DFT results

Al1 Sb1 Te1 Zn1 (R3m) (element: Al) was studied in BSE on r²SCAN, where its E_CBM − E_peak for the first Al K-edge XANES peak (BSE) equals 0.0 eV and its X-ray linear dichroism (XLD) at the aluminum K edge equals 0.19 Mb.